Calculated properties

DFT-r2SCAN predicts that W₆V₅Ta (#71) has a d_NN(V–W) of 2.62 Å and a d_NN(Ta–W) of 2.71 Å.

r2SCAN+rVV10 gives BiNaCs (#2) a d_NN(Na–Bi) of 3.13 Å and a d_NN(Cs–Na) of 3.52 Å.

DFT-r2SCAN gives PdRb₂Cl₂F₄ (#139) a d_NN(Pd–F) of 1.93 Å, a d_NN(Pd–Cl) of 2.31 Å and a d_NN(Rb–F) of 3.15 Å.

DFT-r2SCAN predicts that Mg₂ScLa (#225) has a d_NN(La–Mg) of 3.28 Å and a d_NN(Sc–Mg) of 3.28 Å.